HSE gives C15 CuBe2 (remark: not checked against measurements) an AFS (sum of spin-up and spin-down) of 23.3 Å⁻², an average Fermi velocity of 10.8 ×10⁵ m/s and a Fermi-level DOS per atom of 0.125 states/(eV atom).
RPBE gives B2 OsAl (remark: not checked against measurements) an AFS (sum of spin-up and spin-down) of 53.7 Å⁻², an average Fermi velocity of 7.89 ×10⁵ m/s and a Fermi-level DOS per atom of 0.681 states/(eV atom).
RPBE predicts that L21 Rh2CuSn (remark: not checked against measurements) has an AFS (sum of spin-up and spin-down) of 21.6 Å⁻², an average Fermi velocity of 6.52 ×10⁵ m/s and a Fermi-level DOS per atom of 0.456 states/(eV atom).
r²SCAN predicts that B2 MgAu (Pm-3m) (remark: not checked against measurements) has an AFS (sum of spin-up and spin-down) of 34.8 Å⁻², an average Fermi velocity of 14.6 ×10⁵ m/s and a Fermi-level DOS per atom of 0.265 states/(eV atom).
LAK predicts that ScOs2 (P63/mmc) (remark: not checked against measurements) has an AFS (sum of spin-up and spin-down) of 28.0 Å⁻², an average Fermi velocity of 3.71 ×10⁵ m/s and a Fermi-level DOS per atom of 0.871 states/(eV atom).
HSE gives orthorhombic RuSb (Pnma, orthorhombic) (remark: not checked against measurements; this method has a lower state, which isn't used) an AFS (sum of spin-up and spin-down) of 23.0 Å⁻², an average Fermi velocity of 4.63 ×10⁵ m/s and a Fermi-level DOS per atom of 0.676 states/(eV atom).
TASK predicts that MgAg2In (Fm-3m) (remark: not checked against measurements; the lattice has imaginary phonons at 295 K in one or more functionals) has an AFS (sum of spin-up and spin-down) of 25.1 Å⁻², an average Fermi velocity of 15.5 ×10⁵ m/s and a Fermi-level DOS per atom of 0.191 states/(eV atom).
RPBE predicts that hexagonal ZrNiGa (P-62m, hexagonal) (remark: not checked against measurements; the lattice has imaginary phonons at 295 K in one or more functionals) has an AFS (sum of spin-up and spin-down) of 11.9 Å⁻², an average Fermi velocity of 3.64 ×10⁵ m/s and a Fermi-level DOS per atom of 0.338 states/(eV atom).
r²SCAN + SOC predicts that cubic Li2MgIn (Fm-3m, cubic) (remark: not checked against measurements) has an AFS (sum of spin-up and spin-down) of 26.0 Å⁻², an average Fermi velocity of 10.6 ×10⁵ m/s and a Fermi-level DOS per atom of 0.287 states/(eV atom).
LAK predicts that CaPd5 (P6/mmm) (remark: not checked against measurements) has an AFS (sum of spin-up and spin-down) of 30.9 Å⁻², an average Fermi velocity of 4.89 ×10⁵ m/s and a Fermi-level DOS per atom of 0.889 states/(eV atom).
LAK predicts that NiAs-type NiBi (remark: not checked against measurements) has an AFS (sum of spin-up and spin-down) of 33.2 Å⁻², an average Fermi velocity of 7.56 ×10⁵ m/s and a Fermi-level DOS per atom of 0.643 states/(eV atom).
RPBE gives palladosilicide (Pd2Si) (remark: not checked against measurements) an AFS (sum of spin-up and spin-down) of 16.4 Å⁻², an average Fermi velocity of 7.31 ×10⁵ m/s and a Fermi-level DOS per atom of 0.213 states/(eV atom).